Calculated properties

Crystal	Space group	Case	Theory	Remark	Result	measured
Ca2Pd2Ge	Fdd2	-0.5% biaxial strain in the (100) plane	PBEsol	doubtful	density of states within about 0.2 eV of the Fermi energy 0.310 states/eV per atom	-
KYZn2Sb2	Pmm2	at a pressure of 3 GPa	PBEsol	-	calculated band gap 0.00 eV	-
ordered Mg0.5Cd0.5S0.5Se0.5	P3m1	-	HSE06	-	calculated direct gap Eg,dir 2.314 eV	-
ordered Hf0.5Ti0.5Si2	F222	-1% [001] uniaxial strain	PBE	-	atomic volume 15.2 Å^3/atom	-
Pt5PdGe2Si	Amm2	at a pressure of 3 GPa	r²SCAN	-	a 3.594 Å; unit-cell edge length b 11.39 Å; lattice parameter c 6.541 Å; ρ 15.57 g/cc; mean distance to the closest neighbouring atom 2.482 Å; shortest Si nearest-neighbour distance 2.484 Å	-
PtPb	P6_3/mmc	-0.5% (10-10) biaxial strain	PBE	-	calculated band gap 0.00 eV	-
Sr2TiSnO6	Fm-3m	-	HSE06	-	calculated band gap 4.66 eV	-
PbSn4S5	I4/mmm	-	PET-MAD-S 1.6 (machine-learned potential)	-	formation energy -0.48 eV per atom	-
PbGeCTe	P3m1	-	LDA	-	atomic volume 20.5 Å^3/atom	-
wurtzite cadmium telluride	-	-	PBEsol	-	Voigt–Reuss–Hill shear modulus 13.80 GPa; Young's modulus E in the Hill approximation 37.31 GPa; single-crystal elastic constant C11 61.15 GPa; single-crystal elastic constant C12 35.11 GPa; single-crystal elastic constant C13 28.27 GPa	CdTe (F-43m): shear modulus 14 GPa (polycrystal, 298 K); CdTe (phase not stated): Young's modulus 35.9 GPa (polycrystal, 77 K, hot-pressed Irtran)
Zr3GeO8	I-42m	+1.6% (001) biaxial strain	PBE	-	calculated band gap 3.95 eV	-
Li3Ni3TeO8	R-3m	-	PBEsol	-	a 5.913 Å; lattice parameter c 14.55 Å; ρ 5.118 g/cc; mean distance to the closest neighbouring atom 1.986 Å; shortest Ni nearest-neighbour distance 1.963 Å; longest Ni–X distance (X = first-shell neighbor) 2.078 Å	-